DFT results

Task: estimate the HSE06 on r2SCAN geometries result for an O atom (bonded to 2 In and 1 Ga; 2.53 Å from the defect) at interstitial H (charge -1; as a hydroxyl; nearest metals In at 2.6 Å, Zn at 2.6 Å, Ga at 2.7 Å, Ga at 2.8 Å and In at 3.0 Å) in a-InGaZnO<sub>4</sub> (remark: such values missed their lab check; a learned potential made the glass; metals trap two of the electrons, and in HSE06 such forms are almost never as stable as charge +1; includes a lasting rearrangement of the glass).
Answer: quadrupole coupling C_Q of ¹⁷O 5.66 MHz